Calculations on MnH3AsO6 in P63 with r2SCAN+rVV10 yield a net magnetic moment of 0.00 μB per atom.
With DFT-r2SCAN, we obtain for Li2FeInO4 in Pm a formation energy of -1.87 eV per atom.
With r2SCAN+D4, we obtain for AgC4N3 in P21/m a formation energy of 0.51 eV per atom.
With a calculation of effective masses (r2SCAN on HSE06's structure, without spin-orbit coupling), we obtain for ilmenite-type CdGeO₃ a hole mass in the lightest direction of 2.30 mₑ, a hole mass in the heaviest direction of 3.59 mₑ, a holes' distance to the next band at their edge of 0.36 eV, an electrons' least distance to the next band, among the states near their edge of 4.23 eV, a holes' least distance to the next band, among the states near their edge of 0.00 eV and a distance from the electrons' edge to the other spin's of 0.00 eV.